First-principles data

| crystal | system | functional | remark | E_CBM - E(+1/-1) [eV] |
|---|---|---|---|---|
| F_O defect in amorphous InGaZnO4 | at an O site originally bonded to Ga at 1.90 Å, Zn at 2.13 Å, In at 2.18 Å, In at 2.25 Å | HSE06 | a learned potential made the glass; not checked against measurements; one site in one model | -0.55 |